{"formula": "Li2AgAl", "sg": "F-43m, cubic", "case": "at the r2SCAN equilibrium geometry", "xc": "r2SCAN + spin-orbit coupling + Boltzmann transport with a constant mean free path", "remark": "the same calculation in r2SCAN missed its lab check", "apparent carrier concentration from the magnitude of the mean Hall coefficient at 295 K [×10²² cm⁻³]": 10.2, "μ_Hall/ℓ (T = 295 K, MFP ℓ in nm) [cm2/V·s]": 0.689}
{"formula": "(Al, Ta) co-doped rutile TiO2 with 1 Al and 1 Ta on Ti sites in 8 formula units", "case": "most stable candidate in the search, -2% biaxially strained (110) layer with Cm symmetry, rutile prototype axes with b ≥ a, monodomain at 0 K with no strain relaxation", "xc": "LDA", "remark": "the same calculation in r2SCAN+rVV10 missed its lab check; for one orientation of the dopants; the cell is polar, so this may be a frozen ferroelectric's response; undoped rutile TiO2 comes out much too soft", "smallest principal static dielectric constant εs,min": 37.7, "second-largest principal static dielectric constant": 53.4, "maximum static dielectric eigenvalue ε_max": 95.5}
{"formula": "initially bare Mo(100), after adsorbing 7.6 N per nm²", "case": "0.79 nm² cell", "xc": "r2SCAN+rVV10", "remark": "r2SCAN+rVV10's magnetism here may be an artefact", "total number of ruptured back bonds in the cell": 0.0}
{"formula": "α-cristobalite SiO2(101) with 4.9 single silanols per nm²", "case": "band of the Si-O stretch of O bonded to Hf and Si (mixed with the Hf-O stretch of O bonded to Hf and Si; motion of the slab's own bonds; one mode per cell) at the reacting site before the step O-Hf(C5H5)(NMe2)2* → O-HfH(C5H5)(NMe2)* + MeN=CH2 (earlier: HfCp(NMe2)3 binds at O-H and loses NMe2 as HNMe2), 1.6 nm² cell", "xc": "rev-vdW-DF2", "remark": "not checked against measurements", "IR intensity per cell with the field normal to the surface [km/mol]": 310}